r²SCAN gives rhombohedral IKO3 in R3c, No. 161 a mass per unit volume of 4.00 g/cm^3, a decomposition energy ΔEd (compound minus competing phases) of -93 meV/atom and an E_coh of 3.12 eV per atom. Experiment gives IKO3 (monoclinic) a density of 3.89 g/cm³ (298 K). r²SCAN predicts that Mn2Fe3Pd3 in P-4m2 has a mass per unit volume of 8.85 g/cm^3, a decomposition energy ΔEd (compound minus competing phases) of 164 meV/atom, an E_coh of 4.24 eV per atom and a DOS at the Fermi level of 0.49 per eV per atom. r²SCAN gives CoSbS in Pbca a mass per unit volume of 7.01 g/cm^3, a decomposition energy ΔEd (compound minus competing phases) of -7 meV/atom and an E_coh of 3.78 eV per atom. In experiments on it, the density is 6.9 g/cm³ (parastibite, orthorhombic). r²SCAN gives BeAl2SiN4 in I-42m a mass per unit volume of 3.25 g/cm^3, a decomposition energy ΔEd (compound minus competing phases) of 50 meV/atom and an E_coh of 5.82 eV per atom. r²SCAN gives trigonal Ca3N4Ta2 in P-3m1, No. 164 a mass per unit volume of 7.02 g/cm^3, a decomposition energy ΔEd (compound minus competing phases) of 118 meV/atom, an E_coh of 5.80 eV per atom and a DOS at the Fermi level of 0.42 per eV per atom. r²SCAN gives RbK3Hg4Sb4Te10Se2 in P1 a mass per unit volume of 5.65 g/cm^3, a decomposition energy ΔEd (compound minus competing phases) of 5 meV/atom and an E_coh of 2.30 eV per atom. r²SCAN gives rhombohedral B2BaHfO6 in R-3, No. 148 a mass per unit volume of 5.53 g/cm^3, a decomposition energy ΔEd (compound minus competing phases) of -38 meV/atom and an E_coh of 6.99 eV per atom. r²SCAN gives trigonal Al3GaZn2 in P-3m1, No. 164 a mass per unit volume of 4.96 g/cm^3, a decomposition energy ΔEd (compound minus competing phases) of 46 meV/atom, an E_coh of 2.71 eV per atom and a DOS at the Fermi level of 0.36 per eV per atom.